Calculated properties

- orthorhombic SnGeO₄ (#65), under an applied pressure of 2.5 GPa: SevenNet-l3i5 (machine-learned potential) atomic volume 11.0 Å3/atom
- Al₅InTe₃Se₃, ultrathin sheet, biaxially strained in plane by +4%: revPBE (remark: doubtful) ionization potential (IP) 5.15 eV
- orthorhombic Li₄SnSiP₄ (#38): GGA-PBE density of electronic states g(E) within roughly 0.2 eV on either side of the Fermi level 0.218 states/eV per atom
- rhombohedral Hg₂AsBr (#166): GGA-PBE E_f -0.06 eV per atom